DFT results

* 4H-SiC [P63mc], Be on Si's site next to Ti on Si's site, 4H polytype, charge 0, spin 1, on the hexagonal site of Si and the quasi-cubic site of Si, about Cs symmetry, nucleus: C with 1 Be at 1.79 Å, 2 Si at 1.85 Å and 1 Ti at 2.01 Å, 3.03 Å from the atom with the most spin: r²SCAN on HSE06 geometries (remark: in a test radical the isotropic part was over 25% off the all-electron value) isotropic ¹³C hyperfine coupling constant 25.9 MHz, ¹³C anisotropic hyperfine parameter b (A∥ = a + 2b) 11.8 MHz
* C [Fd-3m], Ag on C's site, charge -1, spin 1, about C3v symmetry, nucleus: C with 4 C at 1.51 to 1.55 Å, 3.98 Å from the atom with the most spin, mean of 3 alike: hybrid DFT (HSE06) isotropic ¹³C hyperfine coupling constant 12.3 MHz, ¹³C anisotropic hyperfine parameter b (A∥ = a + 2b) 1.41 MHz, local spin population from Voronoi analysis 0.022 electrons, s-orbital spin population in the atom's PAW sphere 0.004 electrons, p-orbital spin population in the atom's PAW sphere 0.013 electrons